{"formula": "PdPtCo2Si2", "sg": "P4mm", "case": "uniaxially strained by +2.25% along [110]", "xc": "r2SCAN meta-GGA", "lattice constant a [Å]": 3.595, "lattice constant c [Å]": 5.882, "density [g/cm³]": 10.39, "mean distance to the nearest neighbour [Å]": 2.292, "shortest distance from Pd to its first shell of neighbours [Å]": 2.356, "longest distance from Pd to its first shell of neighbours [Å]": 3.017}